Computed values

Formula  Symmetry  Case  Method  Remark  Hole mass (harmonic mean over directions) [m_e]  observed
tetragonal HfZr2SiO8  I-4, tetragonal  5 GPa  PBE  -  2.121  -
tetragonal Ag2AlInTe4  I-4, tetragonal  -  PBEsol  -  0.179  -
rhombohedral ordered Sc0.5In0.5N  R-3m, rhombohedral  -  rev-vdW-DF2  -  0.416  -
HfZrP2F2  -  two-dimensional structure  PBEsol  doubtful  0.544  -
Pb3Cd2S4Se  R3m  -  PBE  -  0.588  -
zincblende GaAs  -  -  TASK  -  0.154  hole mass 0.45 m_e (valence band mass)
SnSi11  C2  -  LDA  -  0.214  -
orthorhombic NaLiMg2F6  Amm2, orthorhombic  10 GPa  MS2  -  2.238  -
Rb4Si2GeCS2  Cm  +1.6% uniaxial strain along [100]  PBE+D3  doubtful  1.878  -
trigonal YInGa2O6  P-3m1, trigonal  -  PBEsol  -  1.957  -
In2Al3As5  R3m  +1% biaxial strain in the (0001) plane  PBE  -  0.161  -
rhombohedral BaTiO3  R3m, rhombohedral  -1.6% strain applied along the [0001] axis  PBE  doubtful  1.406  -
Pb3Ge5S3Se5  -  two-dimensional structure, cell parameters taken from Sn3Ge5S3Se5  PBE  -  0.288  -
tetragonal NaAlTe2  I4/mcm, tetragonal  +4.5% strain applied along the [100] axis  PBEsol  doubtful  0.683  -
KLiTa2O6  R3  -1.2% biaxial strain in the (0001) plane  PBE  doubtful  1.883  -
orthorhombic ordered Ga0.2Al0.8P  Imm2, orthorhombic  -0.5% strain applied along the [010] axis  r²SCAN  -  0.337  -